{"compound": "Ge2 Hf1 Ta2(100)", "space_group": "#127", "system": "10.4 Å thick film", "method": "DFT-r2SCAN", "density of states within about 0.2 eV of the Fermi level [states/eV per atom]": 0.646}
{"compound": "Ag3 Pt1", "system": "thin (112̄0)-oriented layer, parent-cubic {110} orientation, thickness of about 8 Å, with replacement of the outermost silver by gold", "method": "HSEsol", "remark": "doubtful", "density of states within about 0.2 eV of the Fermi level [states/eV per atom]": 0.269}
{"compound": "Ga1 La2 Ni2(100)", "space_group": "#15", "system": "13.6 Å thick film", "method": "DFT-HSE06", "density of states within about 0.2 eV of the Fermi level [states/eV per atom]": 0.446}
{"compound": "CoCu2Al4", "space_group": "Cm", "method": "DFT (LDA)", "density of states within about 0.2 eV of the Fermi level [states/eV per atom]": 0.364}
{"compound": "Co2 Cu1 Ni2", "system": "thin (101̄0)-oriented layer, thickness ≈ 8 Å, indices referred to the ordered cell, Pt substituted for the outermost Ni", "method": "DFT-r2SCAN", "density of states within about 0.2 eV of the Fermi level [states/eV per atom]": 0.782, "spin polarisation near the Fermi level [%]": -60.86, "largest spin moment on one atom [μB]": 2.128}
{"compound": "TaMoN", "space_group": "P4/nmm", "system": "(110) surface, 10.8 Å film", "method": "MS-B86bl", "density of states within about 0.2 eV of the Fermi level [states/eV per atom]": 0.363}
{"compound": "Mn1 Ta2", "space_group": "#139", "method": "r2SCAN+SOC", "density of states within about 0.2 eV of the Fermi level [states/eV per atom]": 0.350}
{"compound": "1T-CoSe₂", "method": "DFT-HSE06", "density of states within about 0.2 eV of the Fermi level [states/eV per atom]": 0.348, "mean Fermi velocity [10⁵ m/s]": 6.961}
{"compound": "Pt1 S2 Se2 Ta1", "space_group": "#8", "system": "2D sheet, 1L nanosheet", "method": "r2SCAN+D3(BJ)", "density of states within about 0.2 eV of the Fermi level [states/eV per atom]": 0.648}
{"compound": "Ga3 Mg2 Ni1(010)", "space_group": "#63", "system": "12.7 Å thick film", "method": "DFT-PBEsol", "density of states within about 0.2 eV of the Fermi level [states/eV per atom]": 0.435}
{"compound": "In2AsSb", "space_group": "P4/nmm", "system": "(100) surface, 5.7 Å film", "method": "mBEEF", "remark": "doubtful", "density of states within about 0.2 eV of the Fermi level [states/eV per atom]": 0.414}
{"compound": "Fe2 Si4 Zr3", "system": "thin (010)-oriented layer, roughly 8 angstroms thick, using the ordered phase's crystallographic axes", "method": "DFT-PBEsol", "density of states within about 0.2 eV of the Fermi level [states/eV per atom]": 0.700, "spin polarisation near the Fermi level [%]": -16.59, "largest spin moment on one atom [μB]": 1.885}